DFT results

germanium disulfide (GeS2) (space group I-42d, #122), Re_Ge, 1-in-10 replacement / DFT-PBEsol / substitution energy 1.61 eV
CoPdAs6 (space group C2/m, #12), (100) facet, 8.4 Å thick film / SG4 / workfunction 4.53 eV
Al3N2P (space group Cm, #8), v_N^0 (site 4 of 4), 36-atom host supercell, chemical potentials taken from the elemental phases / SevenNet-l3i5 (machine-learned potential) / formation energy E_f 3.70 eV
Mn2CoAl2B2 (space group Cmmm, #65), Ni_Co, 1-in-5 replacement / DFT-PBEsol / DOS within ~0.4 eV of EF 0.571 states/eV per atom / spin polarization near the Fermi level 9.69 % / total magnetic moment per cell 4.463 μB / largest on-site spin moment 0.380 μB
Na2ScCrO4 (space group P2/m, #10), v_O^0 (6-fold site), calculated in a cell of 32 atoms / DFT-PBEsol / total magnetic moment per cell 12 μB / largest on-site spin moment 2.729 μB
Ta2MoOs (space group Fm-3m, #225) / OFR2 / DOS within ~0.4 eV of EF 0.304 states/eV per atom
Pd8SbSe2 (space group C2/m), (100) surface, 7.0 Å film / DFT-PBEsol / theoretical VBM–CBM gap 0.00 eV
SrAg4 (space group I4/mmm, #139), (100) facet, 4.3 Å thick film / DFT-r2SCAN / average distance from each atom to its closest neighbor 2.866 angstrom / distance between the top and bottom atomic planes of the slab 2.809 angstrom / shortest interatomic distance 2.741 angstrom
Mn3FePdNi5 (space group Pmm2, #25) / DFT-PBEsol / volumetric mass density 8.852 g cm⁻³ / average distance from each atom to its closest neighbor 2.478 angstrom / lattice constant a 2.637 angstrom / lattice constant b 3.351 angstrom / c 13.18 angstrom / avg. distance from Fe to its 12 NNs 2.522 angstrom
CoNi5 (space group P2/m, #10) / SOGGA / DOS within ~0.4 eV of EF 1.380 states/eV per atom / spin polarization near the Fermi level -70.60 % / largest on-site spin moment 1.753 μB
CrNi5 (space group P-62m, #189), (10-10) facet, 3.7 Å thick film / DFT-HSE06 / theoretical VBM–CBM gap 0.00 eV
PtNi2, (010) film, about 11 Å thick / DFT-HSE06 (remark: doubtful: the cells may be in different spin or electronic states, so their differences needn't come from the stated change) / workfunction 4.91 eV
CaRh2GaSi (space group I4mm, #107), As_Si, 1-in-5 replacement / DFT-HSE06 / substitution energy 0.04 eV
Nb3Te4 (space group P63/m), Cl substituting for Te (6-fold site), 1 in 16 / MS0 / DOS within ~0.4 eV of EF 0.379 states/eV per atom
Ir4PtAl5 (space group P4/mmm, #123), (110) facet, 8.3 Å thick film / r²SCAN+SOC / DOS within ~0.2 eV of EF 0.464 states/eV per atom
potassium niobate (KNbO3) (space group Pm, #6), Rh_Nb, 1-in-6 replacement / DFT (LDA) (remark: doubtful: it includes the strain energy of another functional's geometry) / substitution energy 8.00 eV
V2MoFe (space group P4/mmm), Cu substituting for Fe, 1 in 8 / DFT-HSE06 / DOS within ~0.4 eV of EF 0.321 states/eV per atom
BaZn2AlSn (space group I4mm), In substituting for Al, 1 in 5 / DFT-r2SCAN / DOS within ~0.4 eV of EF 0.325 states/eV per atom
SrAg3Ga9 (space group P-1, #2) / OFR2 / DOS within ~0.4 eV of EF 0.340 states/eV per atom
MgCdZn2O4 (space group I-4), N substituting for O, 1 in 16 / DFT-PBEsol / total magnetic moment per cell 1 μB / largest on-site spin moment 0.443 μB
Ba3Ta4O12 (space group Im-3m, #229), Sb_Ta, 1-in-8 replacement / DFT-r2SCAN / lattice constant a 8.183 angstrom / mean dopant-site bond length (CN = 6) 2.205 angstrom / per-atom volume change ΔV/V0 3.469 %
FeAuZn (space group P4/nmm), (110) surface, 8.3 Å film / DFT-HSE06 (remark: doubtful: it includes the strain energy of another functional's geometry) / surface energy σ 1.13 J/m^2
HfTiTaPd (space group P4mm, #99), Zr_Ti, 1-in-8 replacement / DFT-PBEsol / DOS within ~0.4 eV of EF 0.904 states/eV per atom
ScZr2Zn5 (space group I4/mmm), (100) surface, 11.1 Å film / BEEF-vdW (remark: doubtful: it includes the strain energy of another functional's geometry) / surface energy σ 1.44 J/m^2
InGa4NAs4 (space group Cm, #8), (010) facet, 3.9 Å thick film / DFT-PBEsol / EA 3.52 eV
Sn5Ge4Si3 (space group Cm, #8), v_Si^0 (next to 3 Ge and 1 Si), 36-atom host supercell, chemical potentials taken from the elemental phases / DFT-PBEsol / formation energy E_f -0.14 eV
GaAl3P2Sb2 (space group Cm, #8), Si_P (next to 2 Al and 2 Ga), 1-in-12 replacement / DFT-HSE06 (remark: doubtful: it includes the strain energy of another functional's geometry) / substitution energy 2.02 eV
K2CdSnS4 (space group C2, #5), (100) facet, 14.2 Å thick film / DFT-HSE06 / average distance from each atom to its closest neighbor 2.606 angstrom / distance between the top and bottom atomic planes of the slab 13.12 angstrom / shortest interatomic distance 2.313 angstrom
Ti3AuAl2 (space group P4/mmm, #123) / DFT-PBEsol / elastic modulus C33 187.5 GPa / elastic modulus C44 112.2 GPa / Poisson's ratio (Hill) 0.289 / longitudinal acoustic velocity (polycrystalline average) 5.632 km s⁻¹ / aggregate shear-wave velocity VS 3.065 km s⁻¹ / θD from the mean sound velocity 404.9 K
Na2MoO4 (space group Fddd), Cr substituting for Mo, 1 in 4 / DFT-HSE06 / substitution energy 1.91 eV
TaCoCuAl (space group P4mm, #99) / DFT (LDA) / theoretical VBM–CBM gap 0.00 eV
MgAg2Cu (space group I4/mmm, #139), (100) facet, 10.0 Å thick film / DFT-PBEsol / DOS within ~0.2 eV of EF 0.355 states/eV per atom